Calculated properties

Crystal; Symmetry; Case; Method; Remark; Result
SrPbTi2O6; #99; at 5 GPa; PBE; -; cell volume per atom 12.2 Å^3/atom
Sr2HfZrO6; #127; -; PBEsol; -; formation energy per atom -3.46 eV per atom
BaSrMg4Bi4; #164; -1.2% uniaxial strain along [1-100]; HSE06@PBE; -; theoretical bandgap 0.97 eV
MnFeCo3Ni3; #115; +3.6% biaxial strain in the (001) plane; PBEsol; -; magnetic moment per atom 1.45 μ_B/atom
BiTaSe4; -; sheet, +1% uniaxial strain in its plane, at right angles to a shortest lattice vector; PBE; -; "density of states N(E) averaged over approximately EF ± 0.2 eV 0.286 states/eV per atom; strain-induced change in total energy 0.622 meV atom⁻¹; uniaxial stress as force per unit width (positive for tension) 0.550 N/m"
TaMoO4; P21/c; -; PBEsol; doubtful; largest atomic spin magnetic moment 1.438 μB
MoReTe4; #187; -; r2SCAN+rVV10; -; "electronic DOS g(EF) 0.363 states/eV per atom; spin polarization ratio near the Fermi energy 80.91 %; largest atomic spin magnetic moment 1.017 μB"
tungsten disulfide (WS2); #194; +3.6% biaxial strain in the (0001) plane, other dimensions held; PET-OMat-S+D3(BJ) (machine-learned potential); -; lowest optical phonon frequency at Γ (imaginary shown as negative) 19.70 cm-1